[DFT (r2SCAN)] Fe5Pt2PdNi2 [P4/mmm, #123]: N(E) within ~0.4 eV of EF = 0.669 states/eV per atom, spin polarization near EF = -57.85 %, max. atomic spin moment ms = 3.246 μB
[HSE12s] IrRh2Ni2Al5 [R3m, #160], (11-20) facet, 6.2 Å thick film: calculated electronic band gap = 0.00 eV
[SG4] LaPtGe2 [Cmcm, #63], (001) facet, 11.0 Å thick film (remark: doubtful: it includes the strain energy of another functional's geometry): surface formation energy = 1.16 J/m^2
[BEEF-vdW] HfCu2In [Fm-3m, #225], (110) facet, 8.9 Å thick film (remark: doubtful: it includes the strain energy of another functional's geometry): surface formation energy = 1.43 J/m^2
[DFT (PBEsol)] elpasolite Cs2NaCeCl6, barium-for-cesium substitution (BaCs), 1 of 8 replaced: unit cell dimension a = 10.84 angstrom, mean distance between the dopant and its 12 nearest neighbours = 3.565 angstrom, atomic volume change ΔΩ/Ω0 = -0.471 %
[r2SCAN-L] Hf3Zr4N7 [R3, #146], selenium-for-nitrogen substitution (SeN) (site 2 of 3), 1 of 14 replaced: N(E) within ~0.4 eV of EF = 0.352 states/eV per atom
[hybrid DFT (HSE06)] CaY4Rh5 [P4/mmm], (110) surface, 4.8 Å film: calculated electronic band gap = 0.00 eV
[SevenNet-l3i5 (machine-learned potential)] RbK2SbBr6 [R3], neutral Rb vacancy, 40-atom cell, from the pure elements: E_f = 2.91 eV
[r2SCAN+rVV10] PdSeICl [P-1, #2], 2D sheet, number of layers: 2 (remark: doubtful: the cells may differ in a second way, such as a distortion that only some of them made, so their differences needn't come from the stated change): ionization potential = 5.98 eV
[hybrid DFT (HSE06)] BaPb2F5I [P4/nmm], Sn substituting for Pb (4-fold site), 1 in 8: calculated largest Eg near the Fermi energy = 3.640 eV, calculated E_LUMO − E_HOMO = 3.640 eV
[DFT (PBEsol)] Pd8Si2S [P-1, #2], neutral palladium on the silicon site (PdSi), periodic cell with 33 atoms (remark: doubtful: it relaxed to a cell whose proportions differ from the given one's by over 8%): N(E) within ~0.4 eV of EF = 0.512 states/eV per atom
[DFT (r2SCAN)] Mg4CuAu2Ge [C2/m, #12]: E_form = -0.35 eV/atom
[DFT (r2SCAN)] Ca5Mg4Al [P4/mmm, #123]: volume = 30.0 Å^3/atom
[rVV10] Al2Nb2C3 [C2/m]: N(E) within ~0.4 eV of EF = 0.371 states/eV per atom
[DFT (r2SCAN)] Nb2W3MoC6 [Pmm2, #25]: N(E) within ~0.4 eV of EF = 0.438 states/eV per atom
[hybrid DFT (HSE06)] ScSbTe [I4/mmm, #139], neutral nitrogen at an interstitial site (N_i), periodic cell with 30 atoms: calculated E_LUMO − E_HOMO = 0.000 eV